Relaxed structures from a DFT study of these cases:
- a Si vacancy with added 3 H near the interface of SiO2 on Si0.75Ge0.25(001) strained to Si
- a Si vacancy near the interface of SiO2 on Si0.75Ge0.25(001) strained to Si

They can include metastable forms and reference structures, such as a clean host or a free molecule. Learned potentials proposed many of the starting structures, and made any amorphous part.

A periodic cell (Ge20H9O69Si112, charge +1), relaxed in HSE06:
210
Lattice="10.8886 0 0 0 10.8886 0 0.5327 0.1803 30.2467" pbc="T T T"
O 2.834 8.188 0.166
O 8.338 2.709 0.264
Si 4.417 4.125 0.639
Si 1.674 7.095 0.595
Si 3.948 9.312 0.636
Si 1.292 1.264 0.709
Si 9.159 9.101 0.746
Si 7.261 1.566 0.763
Si 9.455 3.775 0.841
Si 7.472 7.372 0.767
Si 2.832 5.42 1.848
Si 5.598 8.198 1.937
Si 2.832 0.026 1.97
Si 5.693 2.767 2.045
Si 8.335 5.518 1.968
Si 0.111 8.198 1.957
Si 8.306 10.847 2.086
Si 0.068 2.604 2.17
Si 4.226 1.398 3.306
Si 1.522 4.066 3.303
Si 4.223 6.775 3.252
Si 1.484 9.541 3.336
Si 7.014 4.143 3.387
Si 9.721 6.799 3.357
Si 6.871 9.544 3.392
Si 9.63 1.272 3.504
Si 2.89 8.167 4.639
Si 2.894 2.755 4.688
Ge 0.161 5.404 4.737
Ge 5.55 5.44 4.728
Si 8.319 8.178 4.679
Si 8.329 2.75 4.759
Ge 0.138 10.812 4.824
Ge 5.522 10.906 4.763
Ge 1.539 1.389 6.123
Ge 6.946 1.4 6.149
Si 4.207 4.069 6.133
Si 9.682 4.054 6.15
Ge 1.558 6.822 6.106
Ge 6.971 6.833 6.115
Si 4.175 9.497 6.116
Si 9.626 9.459 6.162
Si 0.144 2.722 7.521
Si 5.562 2.748 7.519
Si 2.892 5.438 7.514
Si 8.325 5.42 7.49
Si 0.135 8.14 7.499
Si 5.573 8.191 7.488
Si 2.865 10.869 7.502
Si 8.306 10.863 7.505
Si 4.202 1.374 8.843
Si 9.668 6.784 8.848
Si 1.502 9.5 8.844
Si 9.654 1.348 8.851
Si 1.531 4.063 8.857
Si 6.967 4.071 8.858
Si 4.243 6.827 8.86
Si 6.934 9.526 8.867
Si 2.899 2.739 10.232
Si 8.301 2.695 10.219
Ge 5.607 5.442 10.249
Ge 11.019 5.394 10.234
Si 2.9 8.2 10.215
Si 8.317 8.155 10.187
Ge 5.539 10.899 10.242
Ge 11.009 10.85 10.232
Ge 1.556 1.343 11.618
Si 9.654 4.003 11.603
Si 4.249 4.066 11.642
Ge 1.567 6.794 11.592
Si 9.613 9.482 11.594
Ge 6.902 1.399 11.683
Ge 7.005 6.829 11.672
Si 4.187 9.558 11.662
Si 11.069 8.189 12.885
Si 11.013 2.654 12.961
Si 8.298 5.298 12.986
Si 2.97 5.459 13.007
Si 5.572 8.223 12.982
Si 8.236 10.802 12.966
Si 5.531 2.779 13.132
Si 2.881 10.917 13.107
H 9.23 5.998 13.904
H 10.33 7.342 13.851
Si 9.609 1.269 14.233
Si 1.553 4.038 14.218
Si 1.451 9.481 14.296
Si 4.285 6.886 14.372
Si 6.867 9.538 14.415
Si 4.154 1.461 14.528
Si 6.951 4.121 14.471
H 9.047 7.282 15.419
Si 8.353 2.643 15.647
Si 10.885 10.747 15.585
Si 2.823 8.191 15.669
Ge 5.798 5.752 15.838
Ge 0.485 5.121 15.938
Ge 5.563 10.952 15.905
Si 2.998 3.036 15.985
Si 8.129 8.314 15.985
O 1.038 0.906 16.305
Si 10.009 3.562 17.012
Si 4.227 4.662 17.11
Si 3.933 9.649 17.096
Si 9.394 9.817 17.148
Si 7.293 1.21 17.155
Si 1.883 6.65 17.152
O 2.282 2.639 17.448
Si 0.795 1.979 17.484
Ge 6.829 7.202 17.603
O 8.403 0.129 17.683
O 3.1 5.71 17.7
H 2.966 10.581 17.733
H 9.605 4.048 18.338
O 6.795 2.081 18.427
O 5.014 4.019 18.369
O 1.047 7.248 18.392
O 9.998 9.034 18.451
Si 5.235 8.591 18.676
O 11.217 1.201 18.807
Si 6.313 3.449 19.136
O 7.539 4.517 19.177
O 9.554 6.481 19.188
Si 10.61 7.722 19.184
Si 7.986 6.069 19.434
O 5.876 9.871 19.489
O 4.613 7.597 19.816
Si 10.934 1.251 20.403
O 5.835 3.124 20.62
O 11.062 8.168 20.661
O 9.346 1.195 20.752
O 0.68 2.635 20.898
O 7.751 6.357 21.016
Si 5.627 10.43 20.998
O 0.719 10.799 21.017
O 4.644 0.814 21.052
O 3.256 3 21.25
Si 4.517 7.711 21.436
Si 4.706 2.37 21.492
Si 10.946 9.454 21.642
O 7.051 10.898 21.562
O 1.589 4.993 21.659
Si 1.783 3.375 21.813
O 3.005 7.315 21.822
O 4.93 9.229 21.838
Si 8.599 0.261 21.862
O 9.365 9.725 21.869
O 5.508 6.695 22.19
Si 6.998 6.138 22.445
Si 2.306 6.09 22.611
O 6.97 4.578 22.886
O 5.204 2.555 23.015
O 0.79 9.155 23.033
O 8.728 0.963 23.296
O 1.519 2.831 23.302
O 3.461 5.265 23.379
O 7.673 6.989 23.638
O 1.295 6.68 23.711
Si 6.2 3.52 23.855
H 1.955 3.232 24.059
Si 0.641 8.066 24.217
O 9.986 7.783 24.49
Si 8.081 1.216 24.747
O 7.206 2.574 24.682
O 5.333 4.373 24.917
Si 3.912 5.124 24.915
Si 8.566 7.242 24.965
O 7.173 10.815 25.161
O 1.335 8.618 25.542
O 2.741 4.199 25.554
O 4.035 6.576 25.589
O 9.311 1.448 25.763
O 8.731 5.838 25.764
O 7.943 8.386 25.93
O 5.429 8.835 25.961
H 2.813 10.603 26.067
Si 6.867 9.573 26.166
O 0.753 2.69 26.4
Si 4.534 7.674 26.67
Si 2.135 9.451 26.671
Si 10.149 2.245 26.882
Si 2.024 3.571 26.857
O 9.357 3.625 27.219
Si 8.969 5.202 27.234
O 3.242 8.42 27.295
O 3.109 2.635 27.594
O 5.282 4.17 27.669
O 6.906 10.206 27.659
O 1.614 4.794 27.814
O 5.393 6.849 27.778
O 1.095 9.986 27.788
O 10.175 6.039 27.947
O 5.361 1.47 27.996
O 10.339 1.199 28.11
O 7.596 5.375 28.059
Si 4.559 2.843 28.267
Si 6.018 5.462 28.338
Si 6.148 0.256 28.733
Si 0.579 5.542 28.793
Si 11.015 10.781 28.804
O 9.918 9.75 29.416
O 1.393 6.735 29.517
H 7.728 7.312 29.581
O 5.108 10.217 29.557
O 7.222 0.952 29.708
O 4.405 3.147 29.851
O 10.927 4.471 29.864
O 5.774 5.379 29.945
H 2.376 2.375 29.973
O 0.942 0.352 30.117

A periodic cell (Ge20H9O69Si112, net moment 1 μB), relaxed in HSE06:
210
Lattice="10.8886 0 0 0 10.8886 0 0.5327 0.1803 30.2467" pbc="T T T"
O 2.834 8.189 0.166
O 8.338 2.709 0.265
Si 4.419 4.126 0.644
Si 1.675 7.097 0.601
Si 3.949 9.313 0.64
Si 1.293 1.27 0.715
Si 7.261 1.566 0.769
Si 9.453 3.776 0.848
Si 7.474 7.376 0.774
Si 9.162 9.104 0.753
Si 2.833 5.421 1.854
Si 5.598 8.2 1.944
Si 2.832 0.027 1.974
Si 8.335 5.52 1.975
Si 0.113 8.199 1.964
Si 5.693 2.768 2.051
Si 8.306 10.849 2.093
Si 0.066 2.605 2.177
Si 4.226 1.399 3.313
Si 1.521 4.068 3.311
Si 4.222 6.777 3.26
Si 1.484 9.543 3.344
Si 7.013 4.145 3.395
Si 9.72 6.801 3.365
Si 6.87 9.547 3.4
Si 9.629 1.275 3.513
Si 2.889 8.169 4.648
Si 2.894 2.756 4.696
Ge 0.159 5.409 4.747
Ge 5.549 5.442 4.737
Si 8.318 8.18 4.689
Si 8.328 2.752 4.769
Ge 0.139 10.815 4.833
Ge 5.522 10.909 4.773
Ge 1.539 1.392 6.134
Si 4.205 4.07 6.143
Ge 1.555 6.827 6.118
Ge 6.97 6.835 6.126
Si 4.173 9.499 6.126
Ge 6.946 1.404 6.161
Si 9.68 4.058 6.16
Si 9.625 9.462 6.171
Si 0.145 2.728 7.53
Si 5.561 2.751 7.532
Si 2.888 5.439 7.523
Si 8.322 5.422 7.503
Si 0.133 8.147 7.513
Si 5.57 8.193 7.499
Si 2.865 10.871 7.514
Si 8.307 10.867 7.516
Si 4.201 1.377 8.856
Si 9.656 1.355 8.861
Si 1.53 4.065 8.872
Si 6.964 4.074 8.875
Si 4.237 6.826 8.869
Si 9.668 6.785 8.859
Si 1.5 9.508 8.86
Si 6.933 9.528 8.875
Si 2.898 2.739 10.248
Si 8.306 2.701 10.234
Ge 11.017 5.397 10.249
Si 2.893 8.197 10.226
Si 8.315 8.157 10.194
Ge 11.017 10.872 10.249
Ge 5.591 5.438 10.264
Ge 5.541 10.902 10.253
Si 9.661 4.002 11.625
Ge 1.568 6.79 11.611
Si 9.614 9.496 11.591
Ge 1.555 1.365 11.656
Ge 6.904 1.405 11.692
Si 4.234 4.067 11.67
Ge 6.994 6.829 11.672
Si 4.182 9.559 11.667
Si 11.063 8.201 12.88
Si 11.042 2.702 13.011
Si 8.285 5.303 12.983
Si 2.93 5.434 13.043
Si 5.566 8.222 12.983
Si 8.244 10.81 12.972
Si 5.531 2.773 13.144
Si 2.889 10.915 13.12
H 10.295 7.359 13.824
H 9.215 6.028 13.88
Si 9.619 1.284 14.232
Si 1.459 9.468 14.302
Si 1.541 4.068 14.356
Si 4.272 6.884 14.363
Si 6.872 9.531 14.41
Si 6.961 4.111 14.478
Si 4.18 1.436 14.55
H 9.031 7.276 15.384
Si 10.889 10.745 15.575
Si 8.382 2.653 15.665
Si 2.808 8.159 15.685
Ge 11.132 5.364 15.833
Ge 5.783 5.74 15.827
Si 3.003 3 15.936
Ge 5.586 10.932 15.898
Si 8.129 8.302 15.962
O 1.047 0.874 16.319
Si 10.065 3.604 16.978
Si 7.311 1.2 17.142
Si 4.207 4.623 17.076
Si 1.824 6.577 17.124
Si 3.94 9.634 17.076
Si 9.399 9.8 17.127
O 2.297 2.631 17.419
Si 0.797 1.997 17.455
Ge 6.83 7.189 17.58
O 8.413 0.11 17.68
O 3.071 5.658 17.663
H 2.995 10.578 17.728
O 5.015 4.003 18.343
H 9.593 3.988 18.32
O 6.798 2.06 18.424
O 1.084 7.223 18.42
O 10.015 9.011 18.425
Si 5.24 8.579 18.656
O 0.346 1.226 18.8
Si 6.31 3.436 19.11
O 7.534 4.506 19.174
O 9.56 6.468 19.185
Si 10.627 7.701 19.163
Si 7.99 6.058 19.408
O 5.88 9.856 19.484
O 4.625 7.588 19.811
Si 10.931 1.254 20.381
O 5.827 3.121 20.601
O 9.341 1.192 20.737
O 11.051 8.159 20.653
O 0.665 2.627 20.926
O 4.64 0.807 21.044
O 7.75 6.352 20.997
Si 5.625 10.424 20.983
O 0.708 10.796 21.001
O 3.249 2.993 21.252
Si 4.525 7.708 21.424
Si 4.705 2.365 21.473
Si 10.937 9.45 21.618
O 7.043 10.901 21.561
O 1.586 4.987 21.669
Si 8.595 0.26 21.844
Si 1.779 3.368 21.817
O 3.013 7.31 21.82
O 4.93 9.226 21.834
O 9.356 9.722 21.861
O 5.513 6.698 22.196
Si 7.006 6.137 22.425
Si 2.309 6.089 22.605
O 6.974 4.579 22.879
O 5.206 2.553 23
O 0.78 9.156 23.016
O 8.729 0.959 23.284
O 1.53 2.832 23.316
O 3.463 5.264 23.38
O 7.689 6.982 23.624
O 1.304 6.686 23.71
Si 6.201 3.517 23.837
H 1.977 3.242 24.061
Si 0.646 8.075 24.202
O 9.997 7.784 24.502
Si 8.085 1.217 24.732
O 7.207 2.573 24.67
O 5.336 4.365 24.91
Si 3.92 5.124 24.91
Si 8.57 7.241 24.954
O 7.18 10.818 25.163
O 1.347 8.639 25.522
O 2.749 4.209 25.563
O 4.05 6.576 25.586
O 9.316 1.456 25.749
O 8.733 5.84 25.763
O 7.941 8.383 25.921
O 5.431 8.842 25.967
H 2.825 10.615 26.083
Si 6.871 9.575 26.164
O 0.758 2.694 26.404
Si 4.538 7.675 26.669
Si 2.139 9.456 26.666
Si 10.15 2.247 26.874
Si 2.03 3.574 26.86
O 9.358 3.626 27.215
Si 8.971 5.203 27.231
O 3.24 8.417 27.288
O 3.114 2.636 27.595
O 5.288 4.171 27.669
O 6.912 10.206 27.659
O 1.618 4.792 27.823
O 5.394 6.851 27.78
O 1.091 9.982 27.782
O 10.18 6.038 27.945
O 5.365 1.469 27.998
O 10.336 1.195 28.099
O 7.6 5.377 28.058
Si 4.565 2.843 28.268
Si 6.021 5.463 28.34
Si 6.152 0.254 28.735
Si 0.58 5.542 28.799
Si 11.018 10.783 28.801
O 9.923 9.755 29.42
O 1.392 6.736 29.521
H 7.731 7.317 29.586
O 5.111 10.215 29.557
O 7.225 0.952 29.71
O 4.411 3.149 29.851
O 10.921 4.472 29.867
O 5.777 5.379 29.945
H 2.381 2.388 29.987
O 0.953 0.364 30.103

A periodic cell (Ge20H9O69Si112, net moment 1 μB), relaxed in HSE06:
210
Lattice="10.8886 0 0 0 10.8886 0 0.5327 0.1803 30.2467" pbc="T T T"
O 2.829 8.197 0.163
O 8.334 2.719 0.263
Si 4.414 4.132 0.643
Si 1.669 7.104 0.596
Si 3.945 9.321 0.636
Si 1.289 1.28 0.713
Si 7.258 1.574 0.765
Si 9.448 3.786 0.846
Si 7.468 7.386 0.773
Si 9.158 9.113 0.751
Si 2.827 5.429 1.851
Si 5.593 8.21 1.944
Si 2.829 0.037 1.971
Si 5.691 2.777 2.05
Si 8.33 5.53 1.973
Si 0.109 8.208 1.96
Si 8.302 10.859 2.092
Si 0.061 2.615 2.175
Si 4.221 1.41 3.311
Si 1.516 4.079 3.311
Si 4.216 6.786 3.258
Si 1.479 9.553 3.34
Si 7.009 4.156 3.393
Si 9.714 6.814 3.364
Si 6.865 9.559 3.399
Si 9.624 1.286 3.513
Si 2.883 8.18 4.646
Si 2.891 2.768 4.695
Ge 0.154 5.42 4.745
Ge 5.545 5.454 4.736
Si 8.313 8.195 4.689
Ge 5.518 0.034 4.773
Si 8.323 2.765 4.769
Ge 0.135 10.825 4.83
Ge 1.535 1.403 6.131
Si 4.203 4.082 6.143
Ge 1.549 6.839 6.117
Ge 6.965 6.849 6.124
Si 4.166 9.512 6.123
Ge 6.94 1.42 6.162
Si 9.676 4.072 6.161
Si 9.618 9.48 6.173
Si 0.143 2.739 7.527
Si 5.559 2.767 7.539
Si 2.884 5.449 7.522
Si 8.317 5.437 7.503
Si 5.564 8.207 7.494
Si 11.014 8.16 7.51
Si 2.861 10.885 7.514
Si 8.301 10.889 7.52
Si 4.198 1.39 8.86
Si 9.649 1.384 8.866
Si 1.532 4.068 8.871
Si 6.963 4.095 8.884
Si 4.231 6.841 8.864
Si 9.663 6.799 8.859
Si 1.49 9.523 8.855
Si 6.921 9.547 8.87
Ge 11.021 5.406 10.237
Si 2.886 8.212 10.215
Si 8.302 8.178 10.183
Ge 11.009 10.892 10.242
Si 2.899 2.748 10.26
Si 8.313 2.741 10.254
Ge 5.582 5.454 10.268
Ge 5.538 10.921 10.261
Ge 1.569 6.796 11.596
Si 9.6 9.519 11.575
Ge 1.544 1.371 11.659
Ge 6.909 1.431 11.695
Si 4.235 4.081 11.684
Si 9.675 4.053 11.658
Ge 6.988 6.859 11.675
Si 4.165 9.571 11.659
Si 10.995 8.154 12.84
Si 11.042 2.715 13.021
Si 8.307 5.381 12.991
Si 5.543 8.241 12.981
Si 8.236 10.825 12.975
Si 2.916 5.442 13.051
Si 2.851 10.891 13.123
Si 5.553 2.798 13.156
H 10.11 7.225 13.601
Si 9.621 1.292 14.238
Si 1.402 9.405 14.289
Si 1.566 4.038 14.376
Si 4.264 6.889 14.364
Si 6.826 9.572 14.404
Si 4.178 1.429 14.534
Si 7.01 4.16 14.491
H 10.162 6.158 15.24
H 8.83 7.278 15.185
Si 10.878 10.72 15.563
Si 8.386 2.652 15.681
Si 2.784 8.142 15.69
Ge 5.774 5.744 15.83
Si 3.021 2.966 15.92
Ge 0.284 5.259 15.925
Si 8.063 8.309 15.914
Ge 5.552 10.944 15.9
O 1.074 0.793 16.328
Si 10.082 3.51 17.041
Si 7.299 1.181 17.136
Si 4.213 4.593 17.066
Si 1.833 6.55 17.146
Si 3.918 9.626 17.074
Si 9.383 9.764 17.091
O 2.313 2.587 17.403
Si 0.83 1.921 17.461
Ge 6.821 7.188 17.576
O 8.392 10.959 17.65
O 3.077 5.622 17.666
H 2.982 10.555 17.758
O 5.027 3.969 18.327
O 6.817 2.035 18.437
H 9.634 3.876 18.398
O 1.097 7.21 18.437
O 10.002 8.972 18.386
Si 5.228 8.571 18.648
O 0.403 1.156 18.818
Si 6.321 3.418 19.104
O 7.539 4.496 19.154
O 9.566 6.444 19.173
Si 10.624 7.685 19.155
Si 7.992 6.048 19.395
O 5.866 9.852 19.473
O 4.61 7.584 19.805
Si 10.953 1.226 20.39
O 5.836 3.118 20.598
O 11.031 8.158 20.644
O 9.358 1.167 20.724
O 0.672 2.612 20.921
O 4.646 0.804 21.044
O 7.75 6.341 20.985
Si 5.625 10.417 20.974
O 0.722 10.78 21.041
O 3.257 2.989 21.246
Si 4.519 7.703 21.418
Si 4.713 2.362 21.47
O 7.05 10.886 21.542
Si 10.935 9.432 21.633
O 1.589 4.977 21.666
Si 8.599 0.251 21.837
Si 1.785 3.357 21.812
O 3.01 7.304 21.822
O 4.929 9.22 21.827
O 9.358 9.713 21.882
O 5.512 6.692 22.181
Si 7.004 6.133 22.414
Si 2.314 6.076 22.605
O 6.976 4.576 22.874
O 5.211 2.551 22.998
O 0.782 9.12 23.024
O 8.721 0.969 23.269
O 1.538 2.822 23.311
O 3.473 5.254 23.374
O 7.683 6.981 23.615
O 1.311 6.659 23.721
Si 6.204 3.517 23.835
H 1.981 3.235 24.056
Si 0.645 8.044 24.212
O 9.995 7.752 24.502
Si 8.088 1.219 24.723
O 7.21 2.575 24.671
O 5.342 4.364 24.91
Si 3.925 5.123 24.907
Si 8.56 7.231 24.95
O 7.186 10.819 25.155
O 1.335 8.611 25.537
O 2.753 4.211 25.563
O 4.055 6.578 25.577
O 9.324 1.456 25.735
O 8.707 5.831 25.762
O 7.94 8.384 25.911
O 5.431 8.846 25.961
H 2.812 10.597 26.064
Si 6.873 9.578 26.157
O 0.758 2.7 26.398
Si 4.542 7.675 26.663
Si 2.134 9.444 26.665
Si 10.152 2.247 26.865
Si 2.03 3.579 26.859
O 9.355 3.622 27.21
Si 8.965 5.199 27.229
O 3.243 8.414 27.286
O 3.112 2.638 27.596
O 5.285 4.174 27.667
O 6.912 10.211 27.653
O 1.618 4.796 27.822
O 5.402 6.853 27.772
O 1.095 9.979 27.785
O 10.178 6.037 27.931
O 5.363 1.473 27.995
O 10.338 1.194 28.089
O 7.601 5.37 28.069
Si 4.563 2.846 28.267
Si 6.02 5.465 28.34
Si 6.152 0.258 28.731
Si 0.576 5.548 28.793
Si 11.019 10.786 28.798
O 9.922 9.761 29.419
O 1.385 6.744 29.515
H 7.724 7.327 29.586
O 5.112 10.218 29.553
O 7.224 0.957 29.706
O 4.411 3.152 29.85
O 10.915 4.482 29.862
O 5.768 5.387 29.944
H 2.375 2.402 29.988
O 0.952 0.373 30.098

A periodic cell (Ge20H9O69Si112, charge -1), relaxed in HSE06:
210
Lattice="10.8886 0 0 0 10.8886 0 0.5327 0.1803 30.2467" pbc="T T T"
O 2.83 8.192 0.166
O 8.333 2.712 0.265
Si 4.418 4.128 0.649
Si 1.672 7.099 0.607
Si 3.946 9.316 0.644
Si 1.292 1.276 0.718
Si 7.257 1.569 0.774
Si 7.471 7.382 0.778
Si 9.161 9.11 0.758
Si 9.447 3.779 0.853
Si 2.83 5.424 1.859
Si 5.594 8.205 1.95
Si 2.829 0.031 1.978
Si 8.331 5.524 1.979
Si 0.11 8.203 1.969
Si 5.691 2.772 2.057
Si 8.302 10.853 2.1
Si 0.06 2.607 2.181
Si 4.221 1.403 3.32
Si 1.516 4.072 3.318
Si 4.218 6.781 3.267
Si 1.481 9.548 3.349
Si 7.009 4.15 3.401
Si 9.714 6.807 3.37
Si 6.865 9.553 3.408
Si 9.624 1.28 3.522
Si 2.889 2.76 4.704
Ge 5.545 5.447 4.746
Si 2.884 8.174 4.656
Si 8.312 8.185 4.697
Si 8.323 2.759 4.778
Ge 0.154 5.416 4.754
Ge 0.136 10.82 4.84
Ge 5.518 10.915 4.783
Ge 1.536 1.397 6.145
Ge 1.549 6.835 6.128
Ge 6.964 6.841 6.137
Si 4.167 9.504 6.136
Ge 6.941 1.412 6.171
Si 4.2 4.075 6.151
Si 9.675 4.067 6.169
Si 9.621 9.468 6.179
Si 0.143 2.738 7.539
Si 5.556 2.759 7.545
Si 2.881 5.444 7.531
Si 8.317 5.43 7.516
Si 5.563 8.198 7.511
Si 11.015 8.156 7.526
Si 2.86 10.875 7.528
Si 8.304 10.874 7.524
Si 4.198 1.383 8.87
Si 9.652 1.368 8.866
Si 1.529 4.07 8.887
Si 6.957 4.085 8.891
Si 4.224 6.832 8.88
Si 9.665 6.791 8.873
Si 1.491 9.518 8.879
Si 6.93 9.535 8.883
Si 8.307 2.711 10.244
Si 2.877 8.195 10.243
Si 8.311 8.167 10.205
Si 2.898 2.744 10.268
Ge 5.574 5.445 10.278
Ge 11.014 5.401 10.264
Ge 5.54 10.908 10.265
Ge 11.017 10.9 10.265
Si 9.664 4.003 11.644
Ge 1.56 6.784 11.642
Si 9.61 9.518 11.592
Ge 1.55 1.388 11.69
Ge 6.905 1.415 11.701
Si 4.225 4.076 11.697
Ge 6.98 6.838 11.677
Si 4.172 9.563 11.67
Si 11.048 8.218 12.88
Si 8.28 5.318 12.978
Si 5.552 8.23 12.99
Si 8.244 10.825 12.985
Si 11.064 2.747 13.06
Si 2.902 5.411 13.086
Si 2.89 10.916 13.133
Si 5.542 2.782 13.159
H 9.229 6.056 13.842
H 10.244 7.401 13.813
Si 9.63 1.298 14.238
Si 1.475 9.445 14.309
Si 4.262 6.884 14.365
Si 6.839 9.564 14.411
Si 1.494 4.131 14.479
Si 6.995 4.105 14.495
Si 4.184 1.444 14.557
H 8.902 7.27 15.247
Si 10.901 10.734 15.558
Si 8.442 2.675 15.705
Ge 10.947 5.588 15.728
Si 2.776 8.102 15.716
Ge 5.781 5.728 15.815
Si 2.998 2.989 15.922
Si 8.094 8.303 15.915
Ge 5.576 10.95 15.911
O 1.061 0.835 16.331
Si 10.18 3.674 16.939
Si 7.347 1.189 17.137
Si 4.218 4.591 17.065
Si 1.782 6.437 17.114
Si 3.932 9.608 17.06
Si 9.411 9.76 17.083
Si 0.815 1.996 17.436
O 2.338 2.583 17.421
Ge 6.835 7.176 17.561
O 3.101 5.617 17.685
H 3.002 10.542 17.749
O 8.425 10.953 17.659
O 5.057 3.954 18.308
H 9.67 3.958 18.299
O 1.12 7.153 18.443
O 10.044 8.963 18.372
O 6.846 2.017 18.454
Si 5.244 8.562 18.636
O 0.36 1.231 18.795
Si 6.344 3.408 19.095
Si 10.656 7.664 19.131
O 7.559 4.484 19.172
O 9.571 6.448 19.196
Si 8.002 6.043 19.383
O 5.883 9.841 19.477
O 4.638 7.578 19.811
Si 10.932 1.253 20.363
O 5.838 3.118 20.592
O 11.054 8.157 20.627
O 9.341 1.189 20.728
O 0.657 2.619 20.941
O 4.641 0.803 21.034
O 7.738 6.344 20.979
Si 5.626 10.417 20.965
O 0.703 10.795 20.996
O 3.253 2.991 21.243
Si 4.531 7.708 21.416
Si 4.711 2.363 21.451
Si 10.932 9.441 21.588
O 7.04 10.898 21.557
O 1.588 4.981 21.67
Si 8.595 0.251 21.825
Si 1.783 3.361 21.81
O 3.02 7.309 21.822
O 4.929 9.228 21.831
O 9.351 9.712 21.844
O 5.515 6.705 22.209
Si 7.009 6.137 22.406
Si 2.313 6.087 22.596
O 6.976 4.581 22.876
O 5.205 2.553 22.986
O 0.768 9.148 22.996
O 8.732 0.942 23.275
O 1.549 2.832 23.317
O 3.464 5.262 23.379
O 7.705 6.977 23.609
O 1.308 6.683 23.706
Si 6.2 3.514 23.821
H 2.006 3.248 24.051
Si 0.649 8.075 24.186
O 10.006 7.781 24.519
Si 8.088 1.214 24.716
O 7.208 2.568 24.654
O 5.339 4.355 24.906
Si 3.927 5.122 24.904
Si 8.572 7.239 24.944
O 7.182 10.82 25.165
O 1.36 8.651 25.5
O 2.755 4.215 25.57
O 4.063 6.574 25.582
O 9.318 1.461 25.736
O 8.728 5.839 25.761
O 7.935 8.38 25.911
O 5.428 8.847 25.972
H 2.835 10.616 26.097
Si 6.872 9.576 26.161
O 0.759 2.698 26.404
Si 4.539 7.673 26.667
Si 2.139 9.454 26.659
Si 10.15 2.247 26.865
Si 2.031 3.578 26.861
O 9.357 3.625 27.211
Si 8.97 5.204 27.228
O 3.234 8.408 27.283
O 3.114 2.637 27.597
O 5.289 4.171 27.669
O 6.913 10.206 27.659
O 1.617 4.792 27.828
O 5.395 6.851 27.781
O 1.084 9.974 27.773
O 10.18 6.037 27.941
O 5.364 1.468 27.999
O 10.334 1.192 28.087
O 7.6 5.376 28.059
Si 4.565 2.844 28.27
Si 6.021 5.463 28.342
Si 6.152 0.253 28.737
Si 0.577 5.543 28.802
Si 11.019 10.784 28.795
O 9.925 9.761 29.424
O 1.388 6.737 29.524
H 7.727 7.326 29.59
O 5.11 10.213 29.556
O 7.223 0.954 29.711
O 4.413 3.152 29.851
O 10.914 4.474 29.866
O 5.776 5.38 29.946
H 2.381 2.405 30.001
O 0.965 0.374 30.085
